Computed values

Q: What does PBEsol ΔSCF on r²SCAN geometries give for F replacing C adjacent to Ge replacing Si in 4H-carborundum (4H polytype, charge +1, on the C site with 4 Si at 1.89 Å and the Si site with 4 C at 1.89 to 1.90 Å, atom: F with 2 Si at 1.79 to 1.80 Å, part of the defect) (remark: such values missed their lab check, which had only other elements)?
A: The F 1s core-level binding energy shift relative to substitutional F on the C site in charge state +1 is -0.01 eV.

Task: estimate the HSE06 ΔSCF on r²SCAN+rVV10 geometries result for an F atom (bonded to Si; F-Si 1.63 Å) of intact adsorbed SiF4 on HfO2(-111) (monoclinic, clean surface) (at a coverage of 0.76/nm²) (remark: not checked against measurements; at best metastable, as a reacted form is lower).
Answer: F 1s binding energy minus that of F bonded to Si in gaseous SiF4 -3.90 eV

Q: What does HSE06 ΔSCF on r²SCAN geometries give for F replacing O adjacent to Ga replacing Zr in m-zirconium oxide (charge -2, on the O site with 3 Zr at 2.05 to 2.16 Å, atom: F with 2 Zr at 2.07 to 2.21 Å, 1 Ga at 2.34 Å and 1 O at 2.46 Å, part of the defect) (remark: such values missed their lab check, which had only other elements)?
A: The F 1s core-level binding energy shift relative to substitutional F on the O site in charge state +1 is -1.57 eV.

Task: estimate the PBEsol ΔSCF on r²SCAN+rVV10 geometries result for an F atom (bonded to 3 Co of the surface) of adsorbed atomic F on bare (0001)-oriented cobalt surface (at a coverage of 1.19/nm²) (remark: not checked against measurements).
Answer: ΔBE(F 1s) vs. F bonded to H in HF(g) (adsorbate-free surface work function Φ added) -5.34 eV

Q: What does r²SCAN ΔSCF on r²SCAN+rVV10 geometries give for an F atom (in ClF2; bonded to Cl; accepting an H bond from O) of reacted ClF3 (split into ClF2 (on O and Zn) and F (on Zn)) on hydroxyl-covered wurtzite-type ZnO(0001) bearing 5.6 bridge-bonded OH groups per square nanometer (at a coverage of 0.92/nm²) (remark: not checked against measurements; the slab has an unscreened polarization field; other products may be lower; less sure, as electrons probably drifted into a level that the hole pulls down)?
A: The F 1s chemical shift referenced to gas-phase ClF3, mean of 3 F bonded to Cl is -5.13 eV and the screening-induced part of the F 1s core-level shift relative to the average of 3 F atoms bonded to Cl in free ClF3 molecules is -2.23 eV.

Task: estimate the r²SCAN ΔSCF result for Al on Sc's site next to F on O's site in cubic Sc2O3 (Ia-3) (charge +1, on the Sc site with 6 O at 2.12 Å, atom: F with 3 Sc at 2.16 to 2.27 Å, 1 Al at 2.29 Å and 5 O at 2.60 to 2.75 Å, part of the defect) (remark: such values missed their lab check, which had only other elements).
Answer: F 1s core-level binding energy shift relative to substitutional F on the O site in charge state +1 -0.31 eV, initial-state contribution to the F 1s core-level shift relative to substitutional F on the O site in charge state +1 -0.26 eV and final-state component of the F 1s CLS (vs. F_O with q = +1) -0.05 eV

Task: estimate the r²SCAN ΔSCF on r²SCAN+rVV10 geometries result for an F atom (in C4HF6; bonded to C; F-C 1.31 Å; one of 2 alike) of reacted hexafluorobutadiene (turned into C4HF6 (with H from the slab, on Ru)) on Ru(0001), with a full layer of H in fcc hollows (coverage 0.99 per nm²) (remark: not checked against measurements; other products may be lower).
Answer: ΔEB(F 1s) + Φ(adsorbate-free surface), relative to gaseous C4F6 F bonded to C at 1.31 Å -2.17 eV, initial-state part of the F 1s shift (relative to F bonded to C in gaseous C4F6, F-C 1.31 Å, after adding the adsorbate-free surface's work function) -0.06 eV and final-state (screening) part of the F 1s shift (relative to F bonded to C in gaseous C4F6, F-C 1.31 Å, after adding the adsorbate-free surface's work function) -2.11 eV

Q: What does r²SCAN ΔSCF on r²SCAN+rVV10 geometries give for an F atom (bonded to Al of the surface; accepting an H bond from O; one of 2 alike) of reacted ClF3 (split into ClFO (with O from the slab, with no bond to the surface) and 2 × F (on Al)) on amorphous Al2O3 with 7.2 OH per nm² (coverage 0.90 per nm²) (remark: not checked against measurements; one small patch, and a learned potential made the glass; the surface is metastable, as it has a lower form; other products may be lower)?
A: The F 1s chemical shift referenced to gas-phase ClF3, mean of 3 F bonded to Cl is -4.20 eV, the F 1s initial-state CLS relative to the F bonded to Cl in the free ClF3 molecule, mean of 3 such atoms is -3.25 eV and the screening-induced part of the F 1s core-level shift relative to the average of 3 F atoms bonded to Cl in free ClF3 molecules is -0.95 eV.

Task: estimate the HSE06 ΔSCF on r²SCAN+rVV10 geometries result for an F atom (in F4Mo; bonded to Mo; F-Mo 1.85 Å; one of 2 alike) of reacted MoF6 (split into F4MoO (with O from the slab, on O and Ti) and 2 × F (on Ti)) on clean rutile TiO2(110) (at a coverage of 0.87/nm²) (remark: not checked against measurements; other products may be lower).
Answer: F 1s binding energy minus that of F bonded to Mo in gaseous MoF6 -3.10 eV

Q: What does PBEsol ΔSCF on r²SCAN+rVV10 geometries give for an F atom (bonded to 3 Rh of the surface; one of 2 alike) of the adsorbed product of the step WF5* → WF4* + F* (earlier: WF6 dissociates at its bond to F) on bare (111)-oriented rhodium surface (at a coverage of 1.01/nm²) (remark: not checked against measurements; the product may have lower forms)?
A: The ΔBE(F 1s) vs. F bonded to W in WF6(g) (adsorbate-free surface work function Φ added) is -5.24 eV.

Q: What does r²SCAN ΔSCF on r²SCAN+rVV10 geometries give for an F atom (bonded to Ta; F-Ta 1.88 Å; one of 3 alike) of intact adsorbed TaF5 on bare Si(100), with buckled dimers (p(2×2)) (coverage 0.85 per nm²) (remark: not checked against measurements; partly dissociated, with a bond stretched by over 18%; less sure, as electrons probably drifted into a level that the hole pulls down)?
A: The F 1s chemical shift referenced to gas-phase TaF5, mean of 5 F bonded to Ta is -2.53 eV and the screening-induced part of the F 1s core-level shift relative to the average of 5 F atoms bonded to Ta in free TaF5 molecules is -2.18 eV.

Q: What does r²SCAN ΔSCF on r²SCAN+rVV10 geometries give for an F atom (in C2F3O2; bonded to C; one of 3 alike) of the adsorbed product of the step OH* + CF3COOH → O2CCF3* + H2O on hydroxylated rutile SnO2(110) slab, 4.7 terminal OH and 4.7 μ-OH per nm² (at a coverage of 0.78/nm²) (remark: not checked against measurements; the product may have lower forms)?
A: The F 1s binding energy minus that of F bonded to C in gaseous CF3COOH is -1.52 eV, the initial-state component of the F 1s binding energy shift with respect to F bound to C in gaseous CF3COOH is -0.60 eV and the final-state contribution to the F 1s core-level shift relative to F bonded to C in gas-phase CF3COOH is -0.92 eV.

Task: estimate the HSE06 ΔSCF on r²SCAN+rVV10 geometries result for an F atom (in C5HF6O2; bonded to C; one of 6 alike) of reacted hexafluoroacetylacetone (enol) (split into C5HF6O2 (on Mg) and H (on O)) on clean MgO(100) surface (at a coverage of 0.71/nm²) (remark: not checked against measurements; other products may be lower).
Answer: core-level F 1s binding-energy shift relative to F bonded to C in gaseous Hhfac, a mean over 6 such atoms -1.50 eV

Q: What does PBEsol ΔSCF on r²SCAN+rVV10 geometries give for an F atom (bonded to C, and to Mo of the surface; one of 3 alike) of intact adsorbed hexafluorobutadiene on half-monolayer (2×1) phase of O in triply coordinated sites on Mo(110) (at a coverage of 0.89/nm²) (remark: not checked against measurements; a bond of the surface opens)?
A: The ΔEB(F 1s) + Φ(adsorbate-free surface), relative to gaseous C4F6 F bonded to C at 1.31 Å is -3.67 eV.

Task: estimate the r²SCAN ΔSCF on r²SCAN+rVV10 geometries result for an F atom (bonded to 3 Cu of the surface) of the adsorbed product of the step MoF6 → MoF5* + F* on bare Cu(111) (coverage 1.14 per nm²) (remark: not checked against measurements; may be in another magnetic state; the product may have lower forms).
Answer: ΔBE(F 1s) vs. F bonded to Mo in MoF6(g) (adsorbate-free surface work function Φ added) -5.76 eV, F 1s BE shift, initial-state part (adsorbate-free surface WF added, reference: F bonded to Mo in gas-phase MoF6) -2.33 eV and electronic relaxation part of the work-function-corrected fluorine 1s XPS shift vs. F attached to Mo in MoF6 vapour (Φ of the adsorbate-free surface added) -3.43 eV

Q: What does PBEsol ΔSCF on r²SCAN+rVV10 geometries give for an F atom (bonded to Mo; F-Mo 1.86 Å) of intact adsorbed MoF6 on adsorbate-free β-Ga2O3(010) (at a coverage of 0.73/nm²) (remark: not checked against measurements; the surface is metastable, as it has a lower form; partly dissociated, with a bond stretched by over 18%; at best metastable, as a reacted form is lower; a bond of the surface opens; less sure, as electrons probably drifted into a level that the hole pulls down)?
A: The F 1s binding energy minus that of F bonded to Mo in gaseous MoF6 is -3.19 eV.